Calculated properties

- Ge<sub>2</sub>O<sub>3</sub>Cl<sub>2</sub> [P321, #150]: r²SCAN net magnetic moment μ 0.00 Bohr magnetons per atom
- ZnBe<sub>2</sub>O<sub>3</sub> [Cmc2<sub>1</sub>, #36]: r²SCAN B<sub>0</sub> 197 GPa
- BaPa<sub>2</sub>Ir<sub>3</sub> [Cmcm, #63], (0 1 0) slab: r²SCAN work function Φ 2.24 eV
- Nb<sub>2</sub>MoB<sub>6</sub> [P6/mmm, #191]: r²SCAN formation enthalpy -0.60 eV/atom